According to LAK on r2SCAN geometries, an In atom (neighbours O at 2.03, 2.04, 2.05 and 2.09 Å; nearest metal Ga at 3.24 Å; 5.73 Å from the defect) at an O vacancy (charge +1; the missing O was bonded to 2 In, 1 Ga and 1 Zn; nearest metals In at 2.0 Å, Zn at 2.2 Å, Ga at 2.3 Å, In at 2.8 Å and Zn at 3.2 Å) in amorphous InGaZnO4 (remark: not checked against measurements; a learned potential made the glass; it may ionize in a larger cell; the isotropic part lacks core polarization; this form is never the stable one in HSE06) has a ¹¹⁵In isotropic hyperfine coupling constant of 48.2 MHz, a principal value of A(¹¹⁵In) with the smallest magnitude of 47.4 MHz, an intermediate-magnitude principal value of the ¹¹⁵In hyperfine tensor of 47.8 MHz and a largest-magnitude eigenvalue of the In-115 hyperfine matrix of 49.4 MHz.